N substituting for O near the a-Al2O3/a-InGaZnO4 interface, layer: amorphous Al2O3, distance from interface 2: 5.2 Å, bonded atoms: 3 Al; HISS (remark: one site in one model; shallow levels aren't counted; a nearby site is lower; a lower state of another sort isn't counted; includes a wider rearrangement of the stack; a more oxidized form may be more stable); stable charge with the Fermi level at the VBM of amorphous InGaZnO4: 5 e; stable charge with the Fermi level at the CBM of amorphous InGaZnO4: -1 e
low-cristobalite SiO2(101) (single-silanol coverage: 4.9 nm⁻²), band of the O-H stretch of hydrogen-bonded OH bonded to Hf and Si (one mode per cell) at the reacting site before the step O-HfI3* + NH3 → O-HfI2(NH2)* + HI (earlier: HfI4 binds at O-H and loses I as HI), cell covering 1.6 square nanometres; r2SCAN+rVV10 (remark: such values missed their lab check in r2SCAN+rVV10; rough for a hydrogen-bonded group); anharmonic wavenumber (Morse estimate): 3273 cm-1
TiSi2 in Cmcm, orthorhombic, titanium-site iridium (Ir_{Ti}); r2SCAN; Bader charge of Ir: -1.88 e; magnetic moment of Ir: 0 μB; relaxation volume: 3.5 Å³; shortest Ir-Si distance: 2.39 Å
HfZrO4 in Pc, N on O's site next to N on O's site, polar orthorhombic phase, Hf and Zr in alternate (001) planes, charge +1, spin 1/2, on the O site with 1 Hf and 2 Zr at a mean 2.11 Å and the O site with 1 Hf and 2 Zr at a mean 2.11 Å, about C1 symmetry, nucleus: Zr with 6 O at 2.11 to 2.34 Å and 1 N at 2.19 Å, 3.03 Å from the atom with the most spin; PBEsol on HSE06 geometries; quadrupole coupling eQVzz/h of ⁹¹Zr: 22.8 MHz; net spin on the atom (in its Voronoi cell): 0.044 electrons
bare Mo(110), band of the symmetric Mo-C stretch of CH bonded to two C and two Mo (mixed with the skeletal bend at CH bonded to two C and two Mo; Mo-C stretch of CH bonded to two C and Mo; one mode per cell) at the reacting site before the step C5H5* + H* → CpH (earlier: CpH dissociates at a bond to H), 1.1 nm² cell; r2SCAN+rVV10 (remark: such values missed their lab check in r2SCAN+rVV10); harmonic wavenumber: 359 cm-1; harmonic wavenumber with D in place of H: 350 cm-1
rhombohedral YOF in R-3m, interstitial Pt, in the growth that favours it most, with chemical potentials relative to the elements of 0 eV for Pt; r2SCAN with HSE06 band edges (remark: a lower state may be missing; not checked against measurements); formation energy with Fermi level at valence band top (charge +2): -0.23 eV; formation energy with Fermi level at valence band top (charge +1): 3.01 eV; formation energy with Fermi level at valence band top (charge 0): 5.78 eV; formation energy with Fermi level in mid gap: 5.78 eV
interstitial carbon near the 4H-SiC(1-100)/SiO2 interface, depth 1.1 Å in amorphous SiO2 measured from interface 1, bonds to 1 C and 1 O in the +2 charge state and to 1 O in the -2 state; HSE06 (remark: one site in one model; includes a wider rearrangement of the stack; its rebonding leaves an atom further out short of a bond; this method missed its lab check); transition level above valence band of amorphous SiO2 (0/-1): 4.95 eV; transition level below conduction band of amorphous SiO2 (0/-1): 2.52 eV
4H-SiC, nitrogen–oxygen defect pair (N_{C}–O_{C}), polytype 4H, defect charge -1, on two C sites with C–Si distances of 1.89 Å (×4) and 1.88–1.90 Å (×4), respectively; r2SCAN; Bader charge of C (one atom 4.1 Å from the defect's centre): -2.73 e; Bader charge of C (one atom 4.2 Å from the defect's centre): -2.73 e; Bader charge of C (one atom 4.3 Å from the defect's centre): -2.77 e; Bader charge of Si (one atom 4.3 Å from the defect's centre): 2.75 e; Bader charge of C (one atom 4.6 Å from the defect's centre): -2.75 e
surface reaction SiH2Cl2_ad → SiHCl2_ad + H_ad on Si-terminated Mo3Si(110) in the presence of 7.4 coadsorbed Br per nm², 1.35 nm² of surface per periodic cell; rev-vdW-DF2 (remark: not checked against measurements; an adsorbed state may be short-lived); reaction energy (each species adsorbed separately): 0.90 eV
wurtzite AlN co-doped with Zn (16.7% of cation sites) and Hf (16.7% of cation sites), ε = +2% (biaxial), (0001) film, Al32Zn8Hf8N48 SQS supercell, collective wurtzite-to-wurtzite inversion via the layered-hexagonal geometry; r2SCAN+rVV10 (remark: not checked against measurements); switching barrier: 199.3 meV per formula unit; energy of the reversed state relative to the start, with the dopants left in place: -7.4 meV per formula unit; spontaneous polarization (half the charge switched along c): 108.8 μC/cm²
CoPtO2 in R-3m, rhombohedral, delafossite structure, in shear on (0001) along [01-10], other stresses relaxed; RPBE; true shear stress (at 21% shear strain): 16.7 GPa; true shear stress (at 24.5% shear strain): 19.7 GPa; true shear stress (at 28% shear strain): 22.5 GPa; true shear stress (at 31.5% shear strain): 24.9 GPa; true shear stress (at 35% shear strain): 26.0 GPa; true shear stress (at 35.9% shear strain): 25.7 GPa
zinc-blende AlAs in F-43m, cubic, beryllium–tellurium defect pair (Be_{Al}–Te_{As}), charge 0, atom: Be with 3 As at 2.27 Å and 1 Te at 2.54 Å, part of the defect; r2SCAN ΔSCF (remark: such values missed their lab check, which had only other elements; one k-point can split like atoms by about 0.3 eV; functionals differ on Be's initial-state shifts; less sure, as charge may have moved towards the hole); final-state (screening) part of the Be 1s shift (relative to Be on Al's site at charge -1): 0.07 eV
SiMe3(NMe2) adsorbed on TiN(111), with a full layer of F in the places of the next N, molecular adsorption, coverage 1.08 nm⁻²; r2SCAN+rVV10 (remark: an idealized termination); deformation energy of the surface: 0.01 eV; deformation energy of the adsorbate: 0.02 eV; interaction energy of the deformed adsorbate and surface: -0.54 eV; nonlocal dispersion term of the adsorption energy: -0.44 eV
W(110)/a-Al2O3/W(110) stack with 6.2 extra O atoms per nm², interstitial O (1.4 Å outside the electrode's outer plane; nearest its centre are O at 0.0 Å, W at 2.1 Å and W at 2.1 Å) in a stack; PBEsol on r2SCAN geometries (remark: atoms' shifts narrowly missed their lab check; one small model of the interface; the stack has a lower, rebuilt form); initial-state Al 2p binding-energy shift caused by the defect (mean over 2 atoms 3.4 Å from the defect's centre, the higher in value of 2 sorts there): -0.12 eV
amorphous 1:3:2 indium-gallium-zinc oxide, O atom (bonded to 1 In, 1 Ga and 2 Zn; 3.08 Å from the defect) at an O vacancy (charge +2; the missing O was bonded to 2 In and 1 Ga; nearest metals In at 2.2 Å, Ga at 2.8 Å, In at 3.0 Å, Zn at 3.2 Å and Ga at 3.3 Å); LAK on r2SCAN geometries (remark: such values missed their lab check; a learned potential made the glass); quadrupole coupling C_Q of ¹⁷O: 3.37 MHz
Ge dangling bond bonded to two Si atoms and one Ge atom near the interface between SiO2 and fully relaxed Si0.5Ge0.5(001), 0.9 Å into the Si0.5Ge0.5 from interface 1, total charge -1, reaction: Ge-H + H in a bond of the channel → bare Ge + H2; HISS (remark: one path at one site in one model; the bonds that change differ from those named; the same calculation in HSE06 missed its lab check); forward barrier: 0.58 eV; reverse barrier: 0.42 eV; reaction energy (final less initial state): 0.16 eV
Al3Pt2 in P-3m1, trigonal, free-standing 0.8 nm thick (10-10) film, 7 atomic planes, both outermost planes Al, [0001] transport at 300 K; RPBE on rescaled r2SCAN geometries (remark: not checked against measurements); ballistic conductance per width: 2.36 G₀/nm; ballistic conductance per cross-sectional area: 0.225 ×10¹⁵ S/m²; ratio to the bulk's ballistic conductance per area: 0.698; ratio to the bulk's conductivity (at the same constant relaxation time): 0.571
Al3Ir in P63/mmc, free-standing 1.2 nm thick (10-10) film, 10 atomic layers, both faces Al-terminated, 300 K, current along [0001]; r2SCAN (remark: not checked against measurements; partly reconstructed from the ideal cut); ballistic conductance per width (Fermi level shifted by -0.2 eV): 2.98 G₀/nm; ballistic conductance per width (Fermi level shifted by -0.1 eV): 2.39 G₀/nm; ballistic conductance per width (Fermi level shifted by +0.1 eV): 3.04 G₀/nm; ballistic conductance per width (Fermi level shifted by +0.2 eV): 3.35 G₀/nm
the reaction H2O* → OH* + H* on Ir(111) precovered with 7.8 Cl per nm², 1.03 nm² cell; harmonic transition-state theory on RPBE//rev-vdW-DF2 (remark: the layer rearranges into a higher form than its reference, and a lower one may exist; the search may have missed a lower arrangement of the layer); log10 of the forward rate constant in s⁻¹ (200 °C): -2.6; log10 of the forward rate constant in s⁻¹ (300 °C): 0.1; log10 of the forward rate constant in s⁻¹ (400 °C): 2.1; log10 of the backward rate constant in s⁻¹ (300 °C, per site at unit coverages): 9.5; log10 of the reaction probability per collision from the gas (300 °C, if the layer doesn't block it): -15.4
clean (111) surface of bixbyite Y2O3, reaction Y* + 3 HCl(g) + CH3CN(g) → Y vacancy holding 3 H + YCl3(CH3CN)(g) at a top Y atom (originally bonded to 5 O), simulation cell with a 1.94 nm² cross-section parallel to the surface; HSE06-D3(BJ)//r2SCAN+rVV10 (remark: not checked against measurements); overall reaction energy per atom removed: -1.52 eV
Al3InAs4 in P-43m, cubic, indium-site phosphorus (P_{In}), ordered compound, μi set to the pure elements; r2SCAN with HSE06 band edges (remark: not checked against measurements); formation energy with Fermi level in mid gap: 2.54 eV; most stable charge with Fermi level in mid gap: 1 e
diffusion of the pair of substitutional P and a vacancy on Si sites along the coincidence interface of tetragonal MoSi2(110) with N-terminated TiN(111), matched at 4:9 surface cells, rotated by 0.1°, TiN strained by 0.9% and 0.6%; r2SCAN (remark: this method missed its lab check; an idealized interface); segregation energy from the same defect in bulk MoSi2 (negative if bound): -1.21 eV
initially bare Si(111), with adatoms and rest atoms (2×2), after adsorbing 3.9 HCl per nm², removal of one surface atom as SiCl(g), 1.53 nm² cell; RPBE//r2SCAN+rVV10 (remark: not checked against measurements; a rebuilt layer, which a real surface needn't reach; an upper bound); removal energy (at the easiest site found, with any ligands taken from the surface): 5.04 eV
shorted capacitor of polar (Pca21) Hf0.5Zr0.5O2 (001) on Ti-ended TiN(111) and under Au(111), 8 cation planes thick, ordered alloy, rock-salt TiN and fcc Au strained to fit the film, abrupt single-domain model, polarization counted from cubic fluorite, polarized away from the top interface; PBEsol with a finer k-mesh on r2SCAN+rVV10 geometries (remark: the same calculation in HSE06 missed its lab check; the film became distorted at an interface); electron barrier (interface that the polarization points away from): 2.10 eV; electron barrier (interface that the polarization points toward): 0.27 eV; hole barrier (interface that the polarization points away from): 1.96 eV; hole barrier (interface that the polarization points toward): 3.79 eV